Calculated properties

Calculations on Ga$_2$Br$_2$Cl in P$\bar{1}$ with r2SCAN+rVV10 yield a hole mass (at 5° from [10−1]) of 0.35 m_e, a hole mass (at 14° from [1−11]) of 1.3 m_e and a hole mass (at 12° from b) of 2.9 m_e. Calculations on NiPdTe$_6$ in R$\bar{3}$ with r2SCAN+rVV10 yield an elastic constant (C11) of 109 GPa, an elastic constant (C12) of 37.7 GPa, an elastic constant (C13) of 60.3 GPa, an elastic constant (C33) of 102 GPa, an elastic constant (C44) of 21.4 GPa and an elastic constant (C14) of 5.2 GPa. Calculations on Sr$_5$P$_9$ in Fdd2 with hybrid DFT (HSE06) yield a calculated band gap of 0.00 eV. With r2SCAN+rVV10, we obtain for C$_{19}$H$_{15}$N$_3$OS in P2$_1$ an electron density of states mass of 6.1 m_e, an effective density of conduction states at 300 K of 3.8e+20 per cm³, a distance to the next conduction band of 0.00 eV, a hole mass of 12 m_e, a hole density of states mass of 11 m_e and an effective density of valence states at 300 K of 8.9e+20 per cm³.